bare (111)-oriented rhodium surface, surface Rh atom (bonded to 9 Rh, and to Cl of the adsorbate; level with the adsorbate-free surface's top heavy atom; one of 5 alike) beside reacted SiMeCl3 (split into CH3Cl2Si (on Rh) and Cl (on Rh)), adsorbed at an areal density of 1.01/nm²; RPBE ΔSCF on r2SCAN+rVV10 geometries (remark: its lab check passed, but had no case like this; other products may be lower); rhodium 3d5/2 electron binding energy below the Fermi level after calibration against a single experimental peak 306.85 eV; XPS chemical shift of Rh 3d5/2 from the substrate component -0.37 eV